Simulation summary

crystal; theory; C–H distance in the transition state, breaking bond [Å]; H-O bond length in the transition state (forming bond) [Å]; ν‡ (magnitude of the imaginary frequency, fixed slab) [cm-1]; net atomic Bader charges summed over the adsorbate in the transition state [e]; ZPE difference between transition state and initial state [eV]
the reaction Ru(CH2CHCHCH2)* + O* → Ru(CH2CHCCH2)* + OH* on Ru(10-15); rev-vdW-DF2; 1.39; 1.29; 1510; -0.96; -0.17